Computed values

Within r²SCAN, the (001) surface of monoclinic Y₂Al₃Si₂ in C2/m (12.9 Å film) is found to have a work function of 3.73 eV.

The (010) surface of SrPtIn in Pnma (4.5 Å film) was studied in r²SCAN, where its work function equals 2.22 eV.

The (100) surface of tetragonal AgCu₄Al₂ in I4/mmm (6.0 Å film) was studied in r²SCAN+D3(BJ)-ATM (remark: doubtful: the cells may differ in a second way, such as a distortion that only some of them made, so their differences needn't come from the stated change), where its work function equals 4.03 eV.

A (100) film of Co3Ga (about 7 Å thick, with Sn for the outermost Ga) was studied in PBEsol, where its work function equals 4.68 eV.